Simulation summary

TASK on r2SCAN geometries run on ZnO:Ce (P6_3mc, N_Ce = 8.8×10²⁰ cm⁻³, substitutional on 2.08% of the Zn sublattice), periodic array of neutral dopants, at the undoped r2SCAN lattice, site symmetry m, no spin-orbit coupling (remark: not checked against measurements; another form is close in energy, and other methods may prefer it; the relaxation didn't fully converge) finished: mean energy of the second-lowest majority-spin Ce f level in the conduction band (above the valence band edge) = 4.03 eV, bottom of the second-lowest majority-spin Ce f level in the conduction band (above the valence band edge) = 3.68 eV, top of the second-lowest majority-spin Ce f level in the conduction band (above the valence band edge) = 4.28 eV, filling of the second-lowest majority-spin Ce f level in the conduction band = 0.0 %, share on Ce of the second-lowest majority-spin Ce f level in the conduction band = 90 %